## ferroelectric orthorhombic HfO2, Ti–vacancy complex (Ti_{Hf}–V_{O}), charge -2, spin 1, on the O site with 4 Hf at a mean 2.18 Å, about C1 symmetry, nucleus: Ti with 6 O at 2.19 to 2.36 Å, part of the defect and with the most spin
PBEsol on HSE06 geometries results
remark: the electron may be partly the host's own
N↑ − N↓ in the atom's Voronoi cell: 1.415 electrons

## adsorbate-free wurtzite-structure ZnO(10-10), ordered monolayer of the phosphonic acid C10H6F17O3P (R-PO(OH)2 → RPO3H* + H*, R = 1H,1H,2H,2H-perfluorodecyl, H* on a surface anion), 1-molecule cell, 2.98 molecules/nm²
optB88-vdW on rev-vdW-DF2 geometries results
remark: this kind of calculation missed its lab check; such changes were mostly too negative
work function change upon coating (vacuum level shift, no band bending): 1.17 eV

## non-crystalline InGaZnO4 formed by cooling at 270 kelvin per picosecond, O atom (bonded to 1 Ga and 2 Zn; to 2 Ga and 2 Zn without the defect; 3.58 Å from the defect) at interstitial H (charge +1; as a hydroxyl; nearest metals Ga at 2.4 Å, Zn at 2.5 Å, Ga at 3.2 Å, Ga at 3.3 Å and In at 3.4 Å)
r²SCAN results
remark: such values missed their lab check; a learned potential made the glass
oxygen-17 quadrupolar coupling C_Q: -4.58 MHz
quadrupolar asymmetry: 0.46

## SiCl4 adsorbed on Ru/Si-terminated CsCl-type RuSi(110) precovered with 16.5 Ru per nm², lateral cell area: 0.97 nm²
optB88-vdW//rev-vdW-DF2 results
remark: the same calculation in rev-vdW-DF2 missed its lab check on clean surfaces; the program warned about an electronic state
surface binding energy of the adsorbate, E_b (negative if bound): -0.75 eV

## amorphous gallium zinc oxide with an atomic Ga:Zn ratio of 5:1, O atom (bonded to 3 Ga; 3.30 Å from the defect) at interstitial H (charge +1; as a hydroxyl; nearest metals Ga at 2.5 Å, Ga at 2.6 Å, Ga at 3.1 Å, Ga at 3.4 Å and Ga at 3.5 Å)
r²SCAN results
remark: such values missed their lab check; a learned potential made the glass
oxygen-17 quadrupolar coupling C_Q: 5.60 MHz
quadrupolar asymmetry: 0.15

## Hf1 O4 Si1 in I41/amd, Si–vacancy complex (Si_{Hf}–V_{Hf}), charge -1, spin 1/2, about C1 symmetry, nucleus: Si with 4 O at 1.61 to 1.70 Å, 1.7 Å from the atom with the most spin
r2SCAN on HSE06 geometries results
N↑ − N↓ in the atom's Voronoi cell: -0.009 electrons

## OH/H co-terminated Ge(100)-(2×1), one of each per dimer, OH aligned on one side of the row, recoil ejection of GeH from the surface, COM kick to GeH along the outward normal, E_recoil = 8.223 eV, 3 Ge-Ge bonds to slab, group's Ge at depth 2.12 Å from topmost atom, A_cell = 1.28 nm², T = 0 K, one run
r2SCAN molecular dynamics results
kinetic energy of the GeH centre-of-mass motion normal to the surface after 11.8 fs: 7.32 eV
kinetic energy of the GeH centre-of-mass motion normal to the surface after 23.8 fs: 5.49 eV
kinetic energy of the GeH centre-of-mass motion normal to the surface after 38.8 fs: 3.59 eV
kinetic energy of the GeH centre-of-mass motion normal to the surface after 55.3 fs: 2.70 eV
kinetic energy of the GeH centre-of-mass motion normal to the surface after 75.67 fs: 2.11 eV
kinetic energy of the GeH centre-of-mass motion normal to the surface after 98.26 fs: 1.53 eV

## amorphous In-Ga-Zn-O (In:Ga:Zn = 2:3:1), Zn atom (bonded to 5 O; to 4 O without the defect; 2.58 Å from the defect) at an O vacancy (charge +2; the missing O was bonded to 2 In, 1 Ga and 1 Zn; nearest metals In at 2.1 Å, Ga at 2.2 Å, In at 2.3 Å, Zn at 2.6 Å and In at 3.2 Å)
LAK on r2SCAN geometries results
remark: such values missed their lab check; a learned potential made the glass
⁶⁷Zn C_Q: 14.4 MHz

## amorphous SiO_x (x = 1.5) in a supercell of composition Si44O66, reaction Si-Si + HCl → Si-Cl + H-Si of one molecule with one Si-Si bond, one bond (d = 2.42 Å) picked for its low-lying product, attacked Si with 2 O and 2 Si neighbours, leaving Si with 2 O and 2 Si neighbours at 102°, 111°, 117° to the bond
r2SCAN+rVV10 results
remark: the glass is a bond-switching model
ZPE correction to the energy of the unreacted molecule next to the bond (relative to the free gas and bare glass): 0.06 eV
ZPE(products) − ZPE(free reactant molecule) − ZPE(empty glass): 0.09 eV

## the gas-phase dissociative ionization e⁻ + SbMe2(NiPr2) → SbMe2 + NiPr2⁺ (rearranged) + 2 e⁻
B2GP-PLYP-D3(BJ)//ωB97X-D3(BJ) results
remark: not checked against measurements
thermodynamic threshold (T = 0 K): 6.81 eV

## an extra Rh atom in amorphous MgSiO3, Fermi level at mid-gap
r²SCAN results
remark: not checked against measurements; a learned potential made the glass
energetically favored charge state: 1 e

## V_O defect in amorphous In-Ga-Zn oxide, In/Ga/Zn = 2/1/3, model 4 (162 atoms/cell)
HISS + transition-state theory with r2SCAN prefactors results
remark: a learned potential made the glass; not checked against measurements; corrected for the glass's own relaxation
log10 of the diffusion pre-exponential factor D_0 in cm²/s, charge state +2, 100 to 400 °C: -1.2

## amorphous In-Ga-Zn oxide (In:Ga:Zn = 5:1:6), O atom (of a hydroxyl; neighbours Zn at 2.04 Å (which has 4 O), Zn at 2.22 Å (5 O), In at 2.52 Å (6 O); H at 0.970 Å; 0.97 Å from the defect) at interstitial H (charge +1; as a hydroxyl; nearest metals Zn at 2.4 Å, Ga at 2.6 Å, Zn at 2.6 Å, Zn at 2.7 Å and In at 2.8 Å)
LAK on r2SCAN geometries results
remark: such values missed their lab check; a learned potential made the glass
oxygen-17 quadrupolar coupling C_Q: -6.67 MHz
quadrupolar asymmetry: 0.36

## beta-Ga2O3 in C2/m, Al on Ga's site next to Be on Ga's site, charge -1, on the Ga site with 6 O at 1.94 to 2.07 Å and the Ga site with 4 O at 1.84 to 1.87 Å, atom: O with 1 Be at 1.84 Å, 2 Ga at 1.98 to 2.07 Å and 1 Al at 1.99 Å, 1.8 Å from the defect
PBEsol ΔSCF on r2SCAN geometries results
remark: such values missed their lab check
oxygen 1s core-electron binding energy minus its value at the same site in the defect-free lattice: -0.96 eV
O 1s core-level binding energy shift relative to the average over O sites in the perfect crystal: -0.85 eV

## sapphire (Al2O3), C–Cl complex (C_{Al}–Cl_{O}), energetically preferred configuration in each charge state
HSE results
remark: the supercell may bias an open shell's anisotropy; not checked against measurements
Fermi level above E_V at which the stable charge state changes between +1 and 0, for a hydrostatic volume change of -1.5%: 4.736 eV
Fermi level above E_V at which the stable charge state changes between +1 and 0, for a hydrostatic volume change of +1.5%: 4.675 eV
CTL (+1/0) referenced to the valence band edge, -2% in-plane biaxial strain on (001): 4.658 eV
CTL (+1/0) referenced to the valence band edge, +2% in-plane biaxial strain on (001): 4.492 eV
(+1/0) charge transition level above the VBM at -1% strain under uniaxial stress along [100], most favorable defect orientation: 4.708 eV
(+1/0) charge transition level above the VBM at +1% strain under uniaxial stress along [100], most favorable defect orientation: 4.669 eV

## surface step Ru(acac)3* → Ru(CH3C(O)CHC(CH2)O)(acac)2* + H* on a slab of Ru(10-15) carrying 5.9 preadsorbed Al atoms per nm², 1.69 nm² cell, acac: acetylacetonate
optB88-vdW//rev-vdW-DF2 results
remark: the same calculation in rev-vdW-DF2 missed its lab check on clean surfaces' barriers
TS energy vs. gas-phase reactant: -2.71 eV